Simulation summary

[r²SCAN shifted to the HSE06 gap] Ag2 F3 H1 (No. 2): n (λ = 589 nm, E at 31° to c) = 1.71, refractive index at 589 nm for light polarized at 32° to a = 1.77, principal refractive index at 589 nm (13° from b) = 1.82
[r²SCAN+rVV10 shifted to the HSE06 gap] C12H8CoN2O6 (C2/c): refractive index at 589 nm for light polarized at 27° to a = 1.79, n (λ = 589 nm, E at 32° to c) = 2.20, index of refraction for b-polarized light (589 nm) = 2.32
[r²SCAN+rVV10 shifted to the HSE06 gap] RbHC4O4Cl6 (No. 15): refractive index at 589 nm for light polarized at 53° to a = 1.63, n (λ = 589 nm, E at 35° to c) = 1.67, index of refraction for b-polarized light (589 nm) = 1.76
[r²SCAN+rVV10 shifted to the HSE06 gap] Br2 Pd1 S1 (No. 2): refractive index at 589 nm for light polarized at 25° to a = 2.66, principal refractive index at 589 nm (36° from b) = 2.99, n (λ = 589 nm, E at 28° to c) = 3.40